First-principles data

Crystal  Space group  System  Method  Remark  Result  experimental value
zinc-blende beryllium sulfide  F$\bar{4}$3m  [001] axis strained uniaxially by -1%  PET-OMat-S (machine-learned potential)  without LO-TO splitting  highest optical phonon frequency at Γ 560 1/cm  -
Cd$_{4}$SeSPo$_{2}$  I$\bar{4}$  -  DFT (r2SCAN)  -  lowest optical phonon frequency at Γ (imaginary shown as negative) 30.72 1/cm  -
Ni$_{2}$ZnSi$_{2}$  I4/mmm  -  DFT-PBEsol  -  mean atomic volume 13 Å³ per atom  -
calcium nitride (Ca$_{3}$N$_{2}$)  P$\bar{3}$m1  -  hybrid DFT (HSE06)  -  calculated band-gap energy 2.7 eV  Ca3N2 (α, anti-bixbyite, Ia-3): band gap 1.55 eV
Mg$_{2}$Na$_{2}$Si$_{2}$O$_{7}$  P$\bar{3}$1m  -  DFT-PBEsol  -  Voigt–Reuss–Hill shear modulus 64.29 GPa; Young's modulus (Voigt–Reuss–Hill average) 162.7 GPa; elastic constant C$_{11}$ 219.8 GPa; elastic constant C$_{12}$ 67.30 GPa; elastic constant C$_{13}$ 46.16 GPa  -
CuCo  P6$_{3}$/mmc  -  SOGGA  -  mean atomic volume 11 Å³ per atom  -
TiTa$_{2}$Si$_{2}$C$_{5}$  P3m1  -  DFT (r2SCAN)  -  a 3.238 Å; lattice parameter c 13.62 Å; density 7.059 g/cm^3; average nearest-neighbor distance 1.977 Å; min. Ti–1NN distance 1.992 Å; longest Ti bond length in the first coordination shell 2.105 Å  -
argon (Ar)  P6$_{3}$/mmc  at 3 gigapascals  PET-MAD-S 1.6+D3(BJ) (machine-learned potential)  -  lowest optical phonon frequency at Γ (imaginary shown as negative) 65.88 1/cm  -
NiZnYGe$_{2}$  I$\bar{4}$m2  -  PET-OMat-S (machine-learned potential)  -  bulk modulus K 99 GPa  -
fluorite calcium fluoride  -  shear strain of +3.38% between the [110] and [001] directions  DFT (r2SCAN)  -  lowest optical phonon frequency at Γ (imaginary shown as negative) 246.0 1/cm; mean clamped-ion dielectric constant 2.192; n$_{∞}$ (orientational average) 1.480  unstrained CaF2 (Fm-3m): electronic permittivity 2.056 (at visible frequencies); unstrained CaF2 (fluorite, Fm-3m): refractive index 1.434 (visible light)
W$_{4}$Zn$_{3}$MgO$_{16}$  P2  -  DFT-PBEsol  -  mean atomic volume 11 Å³ per atom  -
TiTa2Mo  Fm-3m  on the lattice of TiV2Mo  DFT (r2SCAN)  -  average nearest-neighbor distance 2.667 Å; avg. NN distance at the Ta site (8 neighbors) 2.667 Å  -
ZnCd$_{2}$CaTe$_{4}$  R3m  -  AM05  -  mean atomic volume 35 Å³ per atom  -
MoTi$_{2}$Te$_{6}$  C2/m  -  r²SCAN+rVV10  -  density 6.554 g/cm^3; average nearest-neighbor distance 2.727 Å; a 17.50 Å; lattice parameter b 3.653 Å; lattice parameter c 8.147 Å; β (conventional cell) 111.3 degrees  -
BaMgAsCl  P4/nmm  -  DFT-PBEsol  -  lowest optical phonon frequency at Γ (imaginary shown as negative) 54.43 1/cm; mean clamped-ion dielectric constant 6.800; n$_{∞}$ (orientational average) 2.608; Δn (n$_{e}$ − n$_{o}$) -0.320  -
PdNi4AlP  P4/mmm  -  PBEsol+DMFT  -  largest long-lived d-shell local moment in the paramagnetic state 0.035 μB; maximum instantaneous local moment of a d shell 0.982 μB; quasiparticle mass enhancement 1/Z 1.263  -